First-principles data

| crystal | symmetry | system | theory | remark | result | observed |
|---|---|---|---|---|---|---|
| Cd2 S2 Se1 Zn1 (11-20) | P3m1 | 4.1 Å film | PBE0@PBE | - | ionization potential 7.05 eV | - |
| S1 Ti1 | P-6m2 | - | BLYP | doubtful | density of states within about 0.2 eV of the Fermi level 0.234 states/eV per atom | - |
| Bi1 In1 Se3 | C2/m | 2D sheet, 1 layer | DFT (LDA) | - | cleavage energy 0.23 J/m² | - |
| Pb3 S2 Se1 | C2/m | Pb-site Bi (BiPb) (next to 3 S and 3 Se), 5.56% Bi | DFT-PBEsol | - | lattice constant a 18.37 Å; lattice constant b 4.210 Å; lattice constant c 8.467 Å; mean distance from the doped site to its 6 nearest neighbours 2.905 Å; change in volume per atom -0.160 % | - |
| Br2 Cs2 I4 Sn1 | I4/mmm | - | PET-OMat-S (machine-learned potential) | without LO-TO splitting | top optical phonon 184 cm⁻¹ | - |
| zinc-blende AlAs | F-43m | (110) surface, 8.0 Å film | DFT-r2SCAN | - | ionization potential 5.66 eV | AlAs (F-43m): ionisation energy 6 eV |
| Hf1 N2 Ti1 | P1 | neutral vacancy on the Hf sublattice (VHf) (site 3 of 3), 24-atom cell | DFT-r2SCAN | - | density of states within about 0.4 eV of the Fermi level 0.330 states/eV per atom | - |
| α-Al₂O₃ | - | - | DFT (LDA) | - | highest zone-centre vibration of the computed cell 754.4 cm⁻¹ | - |
| thortveitite-type In₂Ge₂O₇ (110) | - | 5.2 Å film | HSE06@PBE | - | electron affinity 5.43 eV | - |
| Si3Ge3N8 | Cc | O substituting for N (site 4 of 8), 1 in 16 | MACE-MPA-0+D3(BJ) (machine-learned potential) | - | substitution energy -1.70 eV | - |
| Ga3 In1 S3 Se1 | P3m1 | - | r2SCAN+rVV10 | - | calculated band gap 1.58 eV | - |
| AuCuAl4 | Cmme | (110) surface, 6.6 Å film | EAM (force field) | - | surface energy 1.03 J/m² | - |
| stishovite (SiO2) | P42/mnm | (001) surface, 4.0 Å film | SevenNet-l3i5+D3(BJ) (machine-learned potential) | - | surface energy 3.18 J/m² | SiO2 (phase not stated): mean surface energy 0.287 J/m² |
| Ge2 N2 O1 | - | slab cut parallel to the (110) plane, about 9 Å thick, with P for the outermost N | DFT-PBE | - | mean distance to the nearest neighbour 1.861 Å; height between the outermost atoms 8.740 Å; distance from a replaced site to the nearest atom of the rest of the film 2.229 Å | - |
| Ba2Li2CS | P-6m2 | (11-20) surface, 8.3 Å film | DFT-r2SCAN | - | ionization potential 2.25 eV | - |
| L12 MnNi₃ | Pm-3m | neutral vacancy on the Mn sublattice (VMn), 32-atom cell, Mn-rich | SevenNet-0 (machine-learned potential) | - | defect formation energy 1.73 eV | - |